First-principles data

The (110) face of AgCuIn$_6$ in No. 12 (7.8 Å film) was studied in PBEsol, where its average nearest-neighbor distance ⟨d$_{NN}$⟩ equals 2.706 angstrom, its extent of the slab's atomic coordinates along the surface normal equals 6.381 angstrom and its minimum distance between any two atoms equals 2.655 angstrom.
A film, in (010) orientation, of TiIrSi$_2$ (about 9 Å thick (on the ordered crystal's own axes), with Ge for the outermost Si) was studied in PBEsol, where its average nearest-neighbor distance ⟨d$_{NN}$⟩ equals 2.400 angstrom, its thickness between the outermost atoms equals 9.133 angstrom and its separation between a replacement atom and the closest atom in the rest of the thin film equals 2.561 angstrom.
The (11-20) surface of Ga5As4Sb in R3m (4.1 Å film) was studied in PBEsol, where its average nearest-neighbor distance ⟨d$_{NN}$⟩ equals 2.423 angstrom, its extent of the slab's atomic coordinates along the surface normal equals 3.004 angstrom and its minimum distance between any two atoms equals 2.396 angstrom.
The (010) face of C54 titanium disilicide (8.3 Å film) was studied in PBE, where its average nearest-neighbor distance ⟨d$_{NN}$⟩ equals 2.515 angstrom, its extent of the slab's atomic coordinates along the surface normal equals 7.167 angstrom and its minimum distance between any two atoms equals 2.502 angstrom.
A two-dimensional crystal of In$_3$GaS$_4$ was studied in PBE, where its average nearest-neighbor distance ⟨d$_{NN}$⟩ equals 2.476 angstrom, its thickness between the outermost atoms equals 5.171 angstrom, its a-axis lattice constant equals 3.835 angstrom, its lattice parameter b equals 6.657 angstrom, its mean interatomic distance between gallium and its 4 nearest neighbouring atoms equals 2.469 angstrom and its mean interatomic distance between indium and its 4 nearest neighbouring atoms equals 2.593 angstrom.
Within PBE+D3(BJ), a sheet of 1T-TaS2 in P-3m1 (4 layers) is found to have an average nearest-neighbor distance ⟨d$_{NN}$⟩ of 2.467 angstrom, a thickness between the outermost atoms of 20.49 angstrom and a mean interlayer distance of 5.799 angstrom.
The (010) face of In$_2$GaAsSb$_2$ in No. 44 (8.6 Å film) was studied in r2SCAN, where its average nearest-neighbor distance ⟨d$_{NN}$⟩ equals 2.787 angstrom, its extent of the slab's atomic coordinates along the surface normal equals 6.100 angstrom and its minimum distance between any two atoms equals 2.624 angstrom.
The (11$\bar{2}$0) face of Rb$_2$PdC$_2$ in No. 164 (5.3 Å film) was studied in r2SCAN, where its average nearest-neighbor distance ⟨d$_{NN}$⟩ equals 2.074 angstrom, its extent of the slab's atomic coordinates along the surface normal equals 3.467 angstrom and its minimum distance between any two atoms equals 1.265 angstrom.
The (010) face of γ-tellurium dioxide (7.7 Å film) was studied in PBE, where its average nearest-neighbor distance ⟨d$_{NN}$⟩ equals 1.890 angstrom, its extent of the slab's atomic coordinates along the surface normal equals 6.843 angstrom and its minimum distance between any two atoms equals 1.815 angstrom.
The (11$\bar{2}$0) face of SrCdF$_4$ in No. 166 (4.0 Å film) was studied in PBEsol, where its average nearest-neighbor distance ⟨d$_{NN}$⟩ equals 2.270 angstrom, its extent of the slab's atomic coordinates along the surface normal equals 2.300 angstrom and its minimum distance between any two atoms equals 2.251 angstrom.
The (110) face of gallium antimonide-I (4.4 Å film) was studied in PBE, where its average nearest-neighbor distance ⟨d$_{NN}$⟩ equals 2.642 angstrom, its extent of the slab's atomic coordinates along the surface normal equals 2.775 angstrom and its minimum distance between any two atoms equals 2.642 angstrom.
Within PBE, the (110) face of cubic mercuric telluride in No. 216 (9.4 Å film) is found to have an average nearest-neighbor distance ⟨d$_{NN}$⟩ of 2.808 angstrom, an extent of the slab's atomic coordinates along the surface normal of 7.558 angstrom and a minimum distance between any two atoms of 2.801 angstrom.
Within PBE, the (11$\bar{2}$0) face of GaAlN$_2$ in No. 156 (6.3 Å film) is found to have an average nearest-neighbor distance ⟨d$_{NN}$⟩ of 1.855 angstrom, an extent of the slab's atomic coordinates along the surface normal of 4.870 angstrom and a minimum distance between any two atoms of 1.804 angstrom.
Within PBEsol, the (001) face of RuCoSi$_2$ in No. 4 (4.6 Å film) is found to have an average nearest-neighbor distance ⟨d$_{NN}$⟩ of 2.330 angstrom, an extent of the slab's atomic coordinates along the surface normal of 3.032 angstrom and a minimum distance between any two atoms of 2.262 angstrom.
Within PBE, the (11$\bar{2}$0) face of alpha-germanium monotelluride (12.7 Å film) is found to have an average nearest-neighbor distance ⟨d$_{NN}$⟩ of 2.806 angstrom, an extent of the slab's atomic coordinates along the surface normal of 10.79 angstrom and a minimum distance between any two atoms of 2.784 angstrom.
The (100) face of RuNiAl$_3$ in No. 107 (6.1 Å film) was studied in PBEsol, where its average nearest-neighbor distance ⟨d$_{NN}$⟩ equals 2.437 angstrom, its extent of the slab's atomic coordinates along the surface normal equals 4.955 angstrom and its minimum distance between any two atoms equals 2.343 angstrom.
The (100) face of PdNiGeSi in No. 31 (3.5 Å film) was studied in PBE, where its average nearest-neighbor distance ⟨d$_{NN}$⟩ equals 2.271 angstrom, its extent of the slab's atomic coordinates along the surface normal equals 2.225 angstrom and its minimum distance between any two atoms equals 2.192 angstrom.
A two-dimensional crystal of LiBiCl$_4$ in No. 12 (2 layers) was studied in PBE+D3(BJ), where its average nearest-neighbor distance ⟨d$_{NN}$⟩ equals 2.631 angstrom, its thickness between the outermost atoms equals 9.052 angstrom and its mean interlayer distance equals 5.926 angstrom.
The (11$\bar{2}$0) face of PbSiGe$_2$ in No. 160 (4.2 Å film) was studied in PBEsol, where its average nearest-neighbor distance ⟨d$_{NN}$⟩ equals 2.470 angstrom, its extent of the slab's atomic coordinates along the surface normal equals 3.071 angstrom and its minimum distance between any two atoms equals 2.376 angstrom.
Within PBE, the (100) face of RuNiSnSi in No. 31 (3.7 Å film) is found to have an average nearest-neighbor distance ⟨d$_{NN}$⟩ of 2.374 angstrom, an extent of the slab's atomic coordinates along the surface normal of 3.650 angstrom and a minimum distance between any two atoms of 2.275 angstrom.
Within PBE, the (11$\bar{2}$0) face of AlB2-type magnesium diboride in No. 191 (6.2 Å film) is found to have an average nearest-neighbor distance ⟨d$_{NN}$⟩ of 1.898 angstrom, an extent of the slab's atomic coordinates along the surface normal of 4.829 angstrom and a minimum distance between any two atoms of 1.581 angstrom.
Within PBEsol, the (11$\bar{2}$0) face of K$_4$ZnAs$_2$ in No. 166 (5.7 Å film) is found to have an average nearest-neighbor distance ⟨d$_{NN}$⟩ of 2.782 angstrom, an extent of the slab's atomic coordinates along the surface normal of 3.465 angstrom and a minimum distance between any two atoms of 2.284 angstrom.
Within r2SCAN, the (001) face of calcium acetylide in No. 139 (15.8 Å film) is found to have an average nearest-neighbor distance ⟨d$_{NN}$⟩ of 1.686 angstrom, an extent of the slab's atomic coordinates along the surface normal of 13.97 angstrom and a minimum distance between any two atoms of 1.251 angstrom.
A (0001) film of Ag2Cu (about 13 Å thick ({111} on the underlying cubic axes), with Au for the outermost Ag) was studied in PBEsol, where its average nearest-neighbor distance ⟨d$_{NN}$⟩ equals 2.659 angstrom, its thickness between the outermost atoms equals 10.84 angstrom and its separation between a replacement atom and the closest atom in the rest of the thin film equals 2.661 angstrom.
Within PBE, the (100) surface of Sr3Hg2 in P4/mbm (4.6 Å film) is found to have an average nearest-neighbor distance ⟨d$_{NN}$⟩ of 3.304 angstrom, an extent of the slab's atomic coordinates along the surface normal of 3.165 angstrom and a minimum distance between any two atoms of 3.280 angstrom.
Within PBE, the (001) face of cubic niobium monocarbide (13.4 Å film) is found to have an average nearest-neighbor distance ⟨d$_{NN}$⟩ of 2.181 angstrom, an extent of the slab's atomic coordinates along the surface normal of 11.28 angstrom and a minimum distance between any two atoms of 2.075 angstrom.
Within PBEsol, the (110) face of Ti$_2$AuCu in No. 99 (9.0 Å film) is found to have an average nearest-neighbor distance ⟨d$_{NN}$⟩ of 2.590 angstrom, an extent of the slab's atomic coordinates along the surface normal of 6.787 angstrom and a minimum distance between any two atoms of 2.494 angstrom.
Within PBEsol, the (110) face of Nb$_2$RhGa in No. 47 (6.9 Å film) is found to have an average nearest-neighbor distance ⟨d$_{NN}$⟩ of 2.682 angstrom, an extent of the slab's atomic coordinates along the surface normal of 5.172 angstrom and a minimum distance between any two atoms of 2.626 angstrom.
Within PBEsol, the (11-20) surface of AlB2-type NbB2 in P6/mmm (7.7 Å film) is found to have an average nearest-neighbor distance ⟨d$_{NN}$⟩ of 1.971 angstrom, an extent of the slab's atomic coordinates along the surface normal of 6.181 angstrom and a minimum distance between any two atoms of 1.724 angstrom.
Within PBEsol, the (100) surface of RhCuAl4 in I422 (6.0 Å film) is found to have an average nearest-neighbor distance ⟨d$_{NN}$⟩ of 2.462 angstrom, an extent of the slab's atomic coordinates along the surface normal of 4.710 angstrom and a minimum distance between any two atoms of 2.438 angstrom.
Within PBEsol, the (11$\bar{2}$0) face of InAuSb$_2$ in No. 156 (6.4 Å film) is found to have an average nearest-neighbor distance ⟨d$_{NN}$⟩ of 2.679 angstrom, an extent of the slab's atomic coordinates along the surface normal of 5.502 angstrom and a minimum distance between any two atoms of 2.604 angstrom.
Within PBEsol, the (110) face of PtPdZn$_2$ in No. 63 (10.4 Å film) is found to have an average nearest-neighbor distance ⟨d$_{NN}$⟩ of 2.565 angstrom, an extent of the slab's atomic coordinates along the surface normal of 8.995 angstrom and a minimum distance between any two atoms of 2.501 angstrom.